Simulation summary

Formula, Symmetry, Case, experiment, Theory, Remark, Result
dysprosium zinc silicide DyZnSi, P-6m2, -, -, HISS, -, density of states within about 0.2 eV of the Fermi level 0.305 states/eV per atom; spin polarisation near the Fermi level -0.98 %; largest spin moment on one atom 5.103 μB
intermetallic IrPd3, Pm-3m, -, -, r2SCAN meta-GGA, doubtful, density of states within about 0.2 eV of the Fermi level 1.277 states/eV per atom; mean Fermi velocity 3.442 10⁵ m/s
intermetallic PtLi7, Fm-3m, +2% isotropic strain within the (001) plane, -, MS-B86bl, "doubtful: the k-mesh, or the interpolation on it, may be too coarse", density of states within about 0.2 eV of the Fermi level 0.354 states/eV per atom
SnV2S5Te, P3m1, -, -, MS2, -, density of states within about 0.2 eV of the Fermi level 0.124 states/eV per atom; spin polarisation near the Fermi level 70.67 %; largest spin moment on one atom 1.200 μB
SrCu4P3, P4/mmm, -, -, rSCAN, -, density of states within about 0.2 eV of the Fermi level 0.279 states/eV per atom
intermetallic Ru6PtNi2, P-3m1, at a pressure of 6 GPa, -, r2SCAN+SOC, -, density of states within about 0.2 eV of the Fermi level 1.206 states/eV per atom
intermetallic Ag5Al2, I4/mmm, at a pressure of 2.5 GPa, -, HSE03, -, density of states within about 0.2 eV of the Fermi level 0.212 states/eV per atom
scandium titanium lanthanum oxide Sc2TiLaO6, R3, -, -, DFT-LDA, -, density of states within about 0.2 eV of the Fermi level 0.543 states/eV per atom; spin polarisation near the Fermi level 98.65 %; largest spin moment on one atom 0.850 μB
intermetallic FeCoNi5, Imm2, -, -, DFT (PBEsol), -, density of states within about 0.2 eV of the Fermi level 1.222 states/eV per atom; spin polarisation near the Fermi level -72.70 %; largest spin moment on one atom 2.553 μB
MoW2Se3Te3, P3m1, at a pressure of 2 GPa, -, HSE06 hybrid DFT, -, density of states within about 0.2 eV of the Fermi level 0.221 states/eV per atom
Cl, I4/mmm, -, -, DFT-LDA, -, density of states within about 0.2 eV of the Fermi level 0.393 states/eV per atom; mean Fermi velocity 12.31 10⁵ m/s
intermetallic CoAu2Ga2, P3m1, -, -, r2SCAN meta-GGA, -, density of states within about 0.2 eV of the Fermi level 0.445 states/eV per atom; spin polarisation near the Fermi level -30.85 %; largest spin moment on one atom 1.739 μB
intermetallic Ba2Mg4InSn3, P-4m2, -, -, DFT (PBEsol), -, density of states within about 0.2 eV of the Fermi level 0.333 states/eV per atom
ordered TiS1.5Te0.5, P3m1, -, -, HSE06+D3(BJ), -, density of states within about 0.2 eV of the Fermi level 0.227 states/eV per atom
barium gold silver germanide Ba2AuAg3Ge4, P-4m2, -, -, rev-vdW-DF2, -, density of states within about 0.2 eV of the Fermi level 0.503 states/eV per atom
Co, Pm-3n, -, "Co (phase not stated): ordered moment 1.71 μB (for Co, spin moment, 3d plus 4s, neutron diffraction)", r2SCAN+SOC, -, "density of states within about 0.2 eV of the Fermi level 1.077 states/eV per atom; largest spin moment on one atom 1.909 μB; largest orbital moment on one atom, in size 0.080 μB"
intermetallic LiZrPdIn, P4/nmm, -, -, vdW-DF, -, density of states within about 0.2 eV of the Fermi level 0.394 states/eV per atom
ordered AuCd0.5Zn0.5, P4/mmm, optimized from a Cmmm geometry, -, LDA (VWN), -, density of states within about 0.2 eV of the Fermi level 0.237 states/eV per atom
Ti5Al2C3 MAX phase, -, -1% isotropic strain within the (11-20) plane, -, DFT (PBEsol), -, "density of states within about 0.2 eV of the Fermi level 0.330 states/eV per atom; energy relative to the unstrained cell 2.955 meV/atom; mean in-plane stress, positive in tension -3.734 GPa"
ScNbP2, P4/mmm, -, -, DFT (PBEsol), -, density of states within about 0.2 eV of the Fermi level 0.520 states/eV per atom; mean Fermi velocity 6.180 10⁵ m/s
intermetallic Pd6Pt, C2/m, -, -, SG4, -, density of states within about 0.2 eV of the Fermi level 2.067 states/eV per atom
NbMo3, Immm, -, -, DFT-LDA, -, density of states within about 0.2 eV of the Fermi level 0.519 states/eV per atom; mean Fermi velocity 7.490 10⁵ m/s
intermetallic Mo3Pt3Co2, Pmm2, +1.5% shear deformation between [001] and [100], -, r2SCAN meta-GGA, -, density of states within about 0.2 eV of the Fermi level 0.773 states/eV per atom; spin polarisation near the Fermi level -20.54 %; largest spin moment on one atom 1.823 μB
La5PAs4, Immm, -, -, DFT (PBEsol), -, density of states within about 0.2 eV of the Fermi level 0.117 states/eV per atom
ordered CdSe0.5Te0.5, Pmmn, -, -, MGGAC, -, density of states within about 0.2 eV of the Fermi level 0.084 states/eV per atom
Ge3Si2C, Cm, "biaxially strained by +2% in the (001) plane, cell otherwise fixed", -, r2SCAN meta-GGA, -, "density of states within about 0.2 eV of the Fermi level 0.057 states/eV per atom; energy relative to the unstrained cell 10.38 meV/atom; mean in-plane stress, positive in tension 4.631 GPa"
intermetallic Co2Al3, P-3m1, at the lattice parameters of Co2Ga3, -, r2SCAN meta-GGA, -, density of states within about 0.2 eV of the Fermi level 0.761 states/eV per atom
Hf2VSe4Te2, Cm, -, -, DFT-LDA, -, density of states within about 0.2 eV of the Fermi level 0.483 states/eV per atom; spin polarisation near the Fermi level 72.79 %; largest spin moment on one atom 1.413 μB
iridium boride IrB, Cmcm, -1.5% isotropic strain within the (010) plane, -, HSEsol, -, "density of states within about 0.2 eV of the Fermi level 0.078 states/eV per atom; energy relative to the unstrained cell 9.678 meV/atom; mean in-plane stress, positive in tension -9.567 GPa"
Pb4Ge3Sn, Cmm2, "+3% biaxial strain in the (100) plane, other dimensions held", -, optPBE-vdW, -, density of states within about 0.2 eV of the Fermi level 0.319 states/eV per atom
intermetallic HfMnAu6, C2/m, +3.6% strain applied along the [010] axis, -, HSE06 hybrid DFT, -, "density of states within about 0.2 eV of the Fermi level 0.283 states/eV per atom; spin polarisation near the Fermi level 0.75 %; largest spin moment on one atom 4.608 μB; energy relative to the unstrained cell 4.725 meV/atom; uniaxial stress, positive in tension 2.490 GPa"
iron germanide Fe5Ge2, C2/m, non-spin-polarized, -, MS-PBEl, -, density of states within about 0.2 eV of the Fermi level 1.036 states/eV per atom